First-principles data

## Nb2TiPtS8 (P3m1, trigonal), +2.4% biaxial strain in the (0001) plane
HSE06+D3(BJ) results
electronic density of states near the Fermi level (within about 0.4 eV): 0.319 states/eV per atom
strain energy per atom: 13.51 meV/atom
avg. in-plane stress (+ = tension): 4.799 GPa

## AgSb2F12 (silver(II) hexafluoroantimonate) (P-1, triclinic)
BEEF-vdW results
electronic density of states near the Fermi level (within about 0.4 eV): 0.269 states/eV per atom

## Nb2InC (niobium indium carbide) (R3m, rhombohedral)
HSE06 results
electronic density of states near the Fermi level (within about 0.4 eV): 0.321 states/eV per atom

## Ti2Mo2Se5Te3 (P3m1), +2% biaxial strain in the (0001) plane
vdW-DF-cx results
electronic density of states near the Fermi level (within about 0.4 eV): 0.383 states/eV per atom
strain energy per atom: 7.108 meV/atom
avg. in-plane stress (+ = tension): 2.666 GPa

## In4CuAu (P4/mmm, tetragonal)
BLYP results
electronic density of states near the Fermi level (within about 0.4 eV): 0.392 states/eV per atom

## Sn3ZrTe7Se (Pm, monoclinic)
rVV10 results
electronic density of states near the Fermi level (within about 0.4 eV): 0.665 states/eV per atom
Voigt–Reuss–Hill shear modulus: 8.72 GPa
isotropic Young's modulus in the Voigt–Reuss–Hill (VRH) scheme: 24.09 GPa
highest phonon frequency at q = 0 for the cell used in the calculation: 220.6 1/cm
alloy formation enthalpy from the P2/m parent compounds ZrSn3Se8 and ZrSn3Te8: -7.821 meV/atom
VRH Poisson's ratio: 0.381

## CaLa3Pd2Zn4 (C2)
r2SCAN results
electronic density of states near the Fermi level (within about 0.4 eV): 0.608 states/eV per atom
Voigt–Reuss–Hill shear modulus: 24.44 GPa
isotropic Young's modulus in the Voigt–Reuss–Hill (VRH) scheme: 64.83 GPa
highest phonon frequency at q = 0 for the cell used in the calculation: 236.4 1/cm
alloy formation enthalpy from the Immm parent compounds Ca2PdZn2 and La2PdZn2: 6.934 meV/atom
VRH Poisson's ratio: 0.326

## CoW (Pmma, orthorhombic)
mBEEF results
electronic density of states near the Fermi level (within about 0.4 eV): 0.805 states/eV per atom